DFT results

## Sc2Ga2Te (R-3m)
r2SCAN results
reflectance (λ = 450 nm): 43 %
reflectance (λ = 550 nm): 52 %
reflectance (λ = 633 nm): 48 %
reflectance (λ = 650 nm): 48 %

## Hf2TaFe (P4/mmm)
r2SCAN results
magnetic moment: 0.13 Bohr magnetons per atom

## CsLiBaF4 (Cmcm)
r2SCAN results
electron effective mass along a: 0.53 m_0
electron effective mass along the c axis: 0.55 m_0
electron m* (∥ b): 1.1 m_0

## Am2O2Se (P-3m1)
r2SCAN results
calculated Eg^SOC: 0.00 eV